We ran HSE06 on oxygen vacancy near the a-HfO2/a-InGaZn4O7 interface (0.6 Å into the amorphous InGaZn4O7 from interface 1, total charge 0, reaction: the O vacancy + H2 → 2 H on its cations) (remark: one path at one site in one model; the H2 is bound to the site; the products have a lower arrangement; not checked against measurements) and found that its reverse barrier is 1.39 eV.
When the reaction SiH3* + H* → SiH2* + H2(g) (elimination from an adsorbed fragment; the group's H leaves with the other site's H) at two bonded surface atoms (Si-SiH3 and Si-H) on Si(110) surface with all other surface sites capped by H (1.25 nm² supercell) is calculated with RPBE//r²SCAN+rVV10 (remark: not checked against measurements; the path's product lies well above the lowest), the reverse activation energy from the adsorbed products is 0.27 eV.
We ran r²SCAN+rVV10 on an O vacancy near the interface of Al2O3 on cation-terminated In0.5Ga0.5As(001) (0.1 Å into the In0.5Ga0.5As from interface 1, the upper cation-terminated (001) face of In0.5Ga0.5As against Al2O3, total charge 0, reaction: the O vacancy + H2 → 2 H on its cations) (remark: one path at one site in one model; an end point may not be fully relaxed; the path dips below its end; not checked against measurements) and found that its reverse barrier is 0.81 eV and its EFS − EIS is 1.18 eV.
When a Ga dangling bond back-bonded to three N atoms near the HfO2/GaN(0001) interface (0.7 Å into the GaN from interface 1, the Ga face, (0001), of GaN against HfO2, total charge 0, reaction: Ga• + H2 → Ga-H + H) is calculated with HSE06 (remark: one path at one site in one model; the end was held apart, and is no minimum; the released atom ends up bonded, not free; a doubtful saddle; no saddle lies above both ends; not checked against measurements), the reverse barrier is 0.00 eV.